DFT results

crystal	space group	theory	result
YV₆Ge₆	No. 191	r²SCAN	Ge 4p orbital occupancy per atom 2.9; occupied Ge 4p band centre relative to E_F -3.00 eV
Ca₂Pd₅Au₄	No. 69	r²SCAN	Pd 4d orbital occupancy per atom 9.5; occupied Pd 4d band centre relative to E_F -2.21 eV; Au 5d orbital occupancy per atom 9.8; occupied Au 5d band centre relative to E_F -4.25 eV
La₃Ni₂Cu₂Ge₂Si₂	No. 71	r²SCAN	Cu 3d orbital occupancy per atom 9.7; occupied Cu 3d band centre relative to E_F -3.41 eV; Ge 4s orbital occupancy per atom 1.4; occupied Ge 4s band centre relative to E_F -8.41 eV; Ge 4p orbital occupancy per atom 3.1; occupied Ge 4p band centre relative to E_F -2.33 eV
C₆H₂Cl₄InN₂S₄	No. 63	r²SCAN+rVV10	Cl 3p orbital occupancy per atom 5.5; chlorine 3p band centre (filled states only, valence band top at zero) -2.45 eV
LiMnUSe₄	No. 74	r²SCAN+rVV10	Mn 3d orbital occupancy per atom 5.3; occupied Mn 3d band centre relative to E_F -3.35 eV; U 6d orbital occupancy per atom 2.5; U 5f orbital occupancy per atom 2.9; occupied U 5f band centre relative to E_F -1.01 eV; Se 4p orbital occupancy per atom 4.6
CH8N4O4S	P-1	r²SCAN+rVV10	C 2p orbital occupancy per atom 1.8; carbon 2p band centre (filled states only, valence band top at zero) -6.10 eV; H 1s orbital occupancy per atom 0.5; hydrogen 1s band centre (filled states only, valence band top at zero) -7.46 eV; O 2p orbital occupancy per atom 4.9; oxygen 2p band centre (filled states only, valence band top at zero) -2.46 eV
La₅Mg₂Sn	No. 139	r²SCAN	Sn 5p orbital occupancy per atom 3.0; occupied Sn 5p band centre relative to E_F -1.68 eV
tungsten tetrachloride (WCl₄)	No. 2	r²SCAN+U+rVV10	W 5d orbital occupancy per atom 4.2; Cl 3p orbital occupancy per atom 5.3; chlorine 3p band centre (filled states only, valence band top at zero) -3.14 eV
Ba₂Sr₂BiSbO	No. 107	r²SCAN+rVV10	Sb 5s orbital occupancy per atom 1.8; antimony 5s band centre (filled states only, valence band top at zero) -8.02 eV; Sb 5p orbital occupancy per atom 4.9; antimony 5p band centre (filled states only, valence band top at zero) -1.17 eV; O 2p orbital occupancy per atom 5.4; oxygen 2p band centre (filled states only, valence band top at zero) -3.00 eV
La₂MgNi₉	No. 160	r²SCAN	La 5d orbital occupancy per atom 2.8; occupied La 5d band centre relative to E_F -2.87 eV; La 4f orbital occupancy per atom 0.3; occupied La 4f band centre relative to E_F -1.83 eV; Ni 3d orbital occupancy per atom 8.9; occupied Ni 3d band centre relative to E_F -1.84 eV
Ag₃Bi₂GeTe₆	No. 12	r²SCAN+rVV10	Ag 4d orbital occupancy per atom 9.9; occupied Ag 4d band centre relative to E_F -4.22 eV; Bi 6s orbital occupancy per atom 1.9; occupied Bi 6s band centre relative to E_F -10.96 eV; Bi 6p orbital occupancy per atom 2.6; Ge 4s orbital occupancy per atom 1.8
CsRbCdCl₄	No. 107	r²SCAN+rVV10	Cl 3p orbital occupancy per atom 5.7; chlorine 3p band centre (filled states only, valence band top at zero) -1.06 eV
La₂NiAs	No. 63	r²SCAN+rVV10	As 4s orbital occupancy per atom 1.4; occupied As 4s band centre relative to E_F -10.28 eV; As 4p orbital occupancy per atom 3.7; occupied As 4p band centre relative to E_F -2.39 eV
Y₇PtS₅	No. 63	r²SCAN	Y 4d orbital occupancy per atom 2.1; Pt 5d orbital occupancy per atom 8.9; occupied Pt 5d band centre relative to E_F -3.43 eV; S 3p orbital occupancy per atom 4.6; occupied S 3p band centre relative to E_F -5.44 eV
Zr₂Ru₃In	No. 123	r²SCAN	In 5p orbital occupancy per atom 2.1; occupied In 5p band centre relative to E_F -3.35 eV
C₁₃H₉ClN₂O₂	No. 4	r²SCAN+rVV10	C 2p orbital occupancy per atom 2.7; carbon 2p band centre (filled states only, valence band top at zero) -5.18 eV; H 1s orbital occupancy per atom 0.7; hydrogen 1s band centre (filled states only, valence band top at zero) -6.24 eV; O 2p orbital occupancy per atom 4.6; oxygen 2p band centre (filled states only, valence band top at zero) -4.62 eV
Zr₂RhGa₂	No. 127	r²SCAN	Ga 4p orbital occupancy per atom 2.4; occupied Ga 4p band centre relative to E_F -2.67 eV
Y₈AsP₄S₃	No. 166	r²SCAN	Y 4d orbital occupancy per atom 2.0; As 4s orbital occupancy per atom 1.5; occupied As 4s band centre relative to E_F -11.28 eV; As 4p orbital occupancy per atom 4.0; occupied As 4p band centre relative to E_F -3.08 eV; P 3p orbital occupancy per atom 4.0
K₂Sc₂HfS₆	No. 12	r²SCAN	K 3p orbital occupancy per atom 6.0; potassium 3p band centre (filled states only, valence band top at zero) -13.28 eV; Sc 3d orbital occupancy per atom 1.6; Hf 5d orbital occupancy per atom 2.6; S 3p orbital occupancy per atom 4.9; sulfur 3p band centre (filled states only, valence band top at zero) -2.01 eV
ScHf₂Ge₂	No. 127	r²SCAN	Ge 4p orbital occupancy per atom 3.1; occupied Ge 4p band centre relative to E_F -3.13 eV
La12Ni6In	Im-3	r²SCAN	In 5s orbital occupancy per atom 1.3; occupied In 5s band centre relative to E_F -5.37 eV; In 5p orbital occupancy per atom 2.2; occupied In 5p band centre relative to E_F -1.25 eV
Zr₃ZnIn	No. 11	r²SCAN	Zr 4d orbital occupancy per atom 3.2; occupied Zr 4d band centre relative to E_F -1.47 eV; Zn 3d orbital occupancy per atom 9.9; occupied Zn 3d band centre relative to E_F -7.35 eV; In 5s orbital occupancy per atom 1.2; occupied In 5s band centre relative to E_F -6.10 eV
Fe2GaO4	C2/c	r²SCAN+U	Fe 3d orbital occupancy per atom 5.9; iron 3d band centre (filled states only, valence band top at zero) -5.44 eV; Ga 4s orbital occupancy per atom 0.5; gallium 4s band centre (filled states only, valence band top at zero) -7.67 eV; Ga 4p orbital occupancy per atom 0.7; gallium 4p band centre (filled states only, valence band top at zero) -5.64 eV
C₁₂H₈AgN₂O₄	No. 14	r²SCAN+rVV10	N 2p orbital occupancy per atom 3.3; nitrogen 2p band centre (filled states only, valence band top at zero) -4.98 eV; H 1s orbital occupancy per atom 0.7; hydrogen 1s band centre (filled states only, valence band top at zero) -6.41 eV
TiTa₆Rh	No. 38	r²SCAN	Ti 3d orbital occupancy per atom 2.8; occupied Ti 3d band centre relative to E_F -1.38 eV; Ta 5d orbital occupancy per atom 4.0; occupied Ta 5d band centre relative to E_F -1.92 eV; Rh 4d orbital occupancy per atom 8.2; occupied Rh 4d band centre relative to E_F -3.21 eV
Mg₃In₃Ga₂	No. 12	r²SCAN	Ga 4p orbital occupancy per atom 2.2; occupied Ga 4p band centre relative to E_F -3.57 eV
Ba₂BiScTi₂O₉	No. 65	r²SCAN	Ba 5p orbital occupancy per atom 5.9; barium 5p band centre (filled states only, valence band top at zero) -10.27 eV; Bi 6s orbital occupancy per atom 1.9; bismuth 6s band centre (filled states only, valence band top at zero) -9.52 eV; Bi 6p orbital occupancy per atom 1.3; bismuth 6p band centre (filled states only, valence band top at zero) -3.41 eV
Li₂Mg₂NiPtIn₂	No. 115	r²SCAN	Ni 3d orbital occupancy per atom 9.0; occupied Ni 3d band centre relative to E_F -1.50 eV; Pt 5d orbital occupancy per atom 9.3; occupied Pt 5d band centre relative to E_F -3.37 eV; In 5s orbital occupancy per atom 1.4; occupied In 5s band centre relative to E_F -6.09 eV
V₁₂Ge₃P	No. 47	r²SCAN	P 3p orbital occupancy per atom 3.8; occupied P 3p band centre relative to E_F -4.86 eV
La₃Pd₄Sb₄	No. 71	r²SCAN	Sb 5s orbital occupancy per atom 1.5; occupied Sb 5s band centre relative to E_F -9.99 eV; Sb 5p orbital occupancy per atom 3.5; occupied Sb 5p band centre relative to E_F -3.26 eV
TiNiGe2	P4/nmm	r²SCAN	Ge 4p orbital occupancy per atom 2.9; occupied Ge 4p band centre relative to E_F -3.73 eV
TaMoGaC	No. 187	r²SCAN	Ga 4p orbital occupancy per atom 2.2; occupied Ga 4p band centre relative to E_F -3.57 eV; C 2p orbital occupancy per atom 3.2; occupied C 2p band centre relative to E_F -5.65 eV